DFT results

| Crystal | Method | Result |
|---|---|---|
| In₀.₆₂₅Al₀.₁₂₅Ga₀.₂₅As₀.₆₈₇₅Sb₀.₃₁₂₅/In₀.₄₃₇₅Al₀.₅₆₂₅As on InP(001) | HSE06 + spin-orbit coupling | conduction band offset Ec(In₀.₄₃₇₅Al₀.₅₆₂₅As) − Ec(In₀.₆₂₅Al₀.₁₂₅Ga₀.₂₅As₀.₆₈₇₅Sb₀.₃₁₂₅) 0.381 eV; valence band offset Ev(In₀.₆₂₅Al₀.₁₂₅Ga₀.₂₅As₀.₆₈₇₅Sb₀.₃₁₂₅) − Ev(In₀.₄₃₇₅Al₀.₅₆₂₅As) 0.684 eV; calculated Eg(In₀.₆₂₅Al₀.₁₂₅Ga₀.₂₅As₀.₆₈₇₅Sb₀.₃₁₂₅) 0.463 eV; calculated Eg(In₀.₄₃₇₅Al₀.₅₆₂₅As) 1.53 eV |
| Si0.5625Ge0.3125Sn0.125/Ge on Si0.5Ge0.5(001) | HSE06 + spin-orbit coupling | conduction band offset Ec(Ge) − Ec(Si₀.₅₆₂₅Ge₀.₃₁₂₅Sn₀.₁₂₅) 0.280 eV; valence band offset Ev(Si₀.₅₆₂₅Ge₀.₃₁₂₅Sn₀.₁₂₅) − Ev(Ge) -0.296 eV; calculated Eg(Si₀.₅₆₂₅Ge₀.₃₁₂₅Sn₀.₁₂₅) 0.697 eV; calculated Eg(Ge) 0.681 eV |
| In₀.₅Ga₀.₅As/In₀.₄₃₇₅Al₀.₅₆₂₅As on In₀.₉₃₇₅Ga₀.₀₆₂₅P(001) | HSE06 + spin-orbit coupling | conduction band offset Ec(In₀.₄₃₇₅Al₀.₅₆₂₅As) − Ec(In₀.₅Ga₀.₅As) 0.577 eV; valence band offset Ev(In₀.₅Ga₀.₅As) − Ev(In₀.₄₃₇₅Al₀.₅₆₂₅As) 0.313 eV; calculated Eg(In₀.₅Ga₀.₅As) 0.687 eV; calculated Eg(In₀.₄₃₇₅Al₀.₅₆₂₅As) 1.58 eV |
| AlAs₀.₂₅Sb₀.₇₅/AlSb on AlAs₀.₂₅Sb₀.₇₅(001) | HSE06 + spin-orbit coupling | conduction band offset Ec(AlSb) − Ec(AlAs₀.₂₅Sb₀.₇₅) 0.0687 eV; valence band offset Ev(AlAs₀.₂₅Sb₀.₇₅) − Ev(AlSb) -0.198 eV; calculated Eg(AlAs₀.₂₅Sb₀.₇₅) 1.47 eV; calculated Eg(AlSb) 1.34 eV |